Calculated properties

* In-Ga-Zn oxide (amorphous, 1:1:2 metal atomic ratio), Zn atom (bonded to 4 O; to 5 O without the defect; 2.38 Å from the defect) at an O vacancy (charge +2; the missing O was bonded to 1 In, 1 Ga and 2 Zn; nearest metals Zn at 2.4 Å, Zn at 2.4 Å, Ga at 2.6 Å, Zn at 3.3 Å and Ga at 3.4 Å): HSE06 on r²SCAN geometries (remark: such values missed their lab check; a learned potential made the glass; includes a lasting rearrangement of the glass) ⁶⁷Zn quadrupole coupling C_Q (eQV_zz/h) -24.4 MHz
* low-density amorphous structure of InGaZnO4 at 4.75 grams per cubic centimetre, Zn atom (bonded to 4 O; 3.92 Å from the defect) at an O vacancy holding one H (charge +1; as H on metal; the missing O was bonded to 1 In and 2 Ga; nearest metals In at 2.0 Å, Ga at 2.7 Å, Ga at 2.9 Å, Zn at 3.2 Å and Zn at 3.3 Å): r2SCAN (remark: such values missed their lab check; a learned potential made the glass; includes a lasting rearrangement of the glass) ⁶⁷Zn quadrupole coupling C_Q (eQV_zz/h) 25.2 MHz, quadrupolar asymmetry parameter η_Q 0.61
* In-Ga-Zn oxide (amorphous, 2:2:1 metal atomic ratio), Zn atom (bonded to 4 O at 1.89 to 1.99 Å), defect-free, quenched sample 6: HSE06 on r²SCAN geometries (remark: such values missed their lab check; a learned potential made the glass; the sign means little, as η is near 1) ⁶⁷Zn quadrupole coupling C_Q (eQV_zz/h) 12.5 MHz
* In-Ga-Zn oxide (amorphous, 2:1:3 metal atomic ratio), Zn atom (bonded to 4 O; 3.55 Å from the defect) at an O vacancy (charge +2; the missing O was bonded to 2 In and 1 Zn; nearest metals Zn at 2.1 Å, In at 2.2 Å, In at 2.3 Å, In at 3.3 Å and Zn at 3.5 Å): HSE06 on r²SCAN geometries (remark: such values missed their lab check; a learned potential made the glass) ⁶⁷Zn quadrupole coupling C_Q (eQV_zz/h) 23.8 MHz